Computed values

InGaZnO₄ (amorphous, quench rate = 270 K/ps), Zn atom (bonded to 3 O at 1.84 to 1.94 Å), pristine structure from quench run 2 by LAK on r2SCAN geometries (remark: such values missed their lab check; a learned potential made the glass) => ⁶⁷Zn NQCC (C_Q) 48.4 MHz